Computed values

| crystal | symmetry | case | functional | remark | result |
|---|---|---|---|---|---|
| CdZn3Te4 | P-43m | - | PET-OMat-S (machine-learned potential) | - | E$_{form}$ -0.5 eV per atom |
| K2LuInO4 | P2/m | - | AM05 | - | average high-frequency dielectric constant 3.804; polarization-averaged long-wavelength refractive index 1.950 |
| orthorhombic zinc silicon nitride | Pna2$_{1}$ | - | r²SCAN+D3(BJ)-ATM | doubtful: it includes the strain energy of another functional's geometry | E$_{form}$ -1.0 eV per atom |
| AlKC$_{2}$O$_{6}$ | R-3 | - | PBEsol | - | K$_{0}$ 65 GPa |
| Ga$_{2}$Ir$_{2}$YMg | P-3m1 | - | r²SCAN | - | product of resistivity and electron mean free path along the c direction 68.99 10⁻¹⁶ Ω m² |
| CdK$_{2}$Br$_{4}$ | C2/m | - | DD-r²SCANH | - | computed electronic band gap 5.6 eV |
| hexagonal diamond Si | P63/mmc | -1.5% biaxial strain in the (10-10) plane | WC | - | strain energy 6.206 meV/atom; half-trace of the in-plane stress tensor (compression negative) -3.303 GPa |
| ordered Cs$_{2}$Se$_{0.5}$Te$_{0.5}$ | P4/mmm | - | PBEsol | without LO-TO splitting | maximum zone-center phonon frequency (no LO-TO splitting) 93 cm^-1 |